DFT results

We ran PBEsol on B2NP [I-42d, tetragonal] ((001) in-plane biaxial strain of -3.6%, no out-of-plane cell relaxation) and found that its theoretical E_g is 1.97 eV.
When Mn2FeCoHfZrSi4 [P2, monoclinic] is calculated with AM05, the net magnetic moment μ is 0.60 μB/atom.
When AgAuCd2Ga2Te6 [P1] is calculated with BLYP, the enthalpy of mixing ΔH_mix from the Cm end members AgCdGaTe3 and AuCdGaTe3 is 0.226 meV atom⁻¹.
We ran HSE06 on MnZrF6 [R-3, rhombohedral] and found that its theoretical E_g is 5.53 eV.